{"formula": "Tl3AlAu4Ti4", "sg": "P-43m", "xc": "PET-OMat-S+D3(BJ) (machine-learned potential)", "bulk modulus K [GPa]": 110}
{"formula": "Co4RuFeSc2C2", "sg": "I4/mmm", "xc": "DFT-PBEsol", "bulk modulus K [GPa]": 236}
{"formula": "CoLa2Sr2Te2O12", "sg": "R-3", "xc": "MACE-MPA-0 (machine-learned potential)", "bulk modulus K [GPa]": 101}
{"formula": "Ca2PdIn8", "sg": "P4/mmm", "xc": "HSE03", "bulk modulus K [GPa]": 47}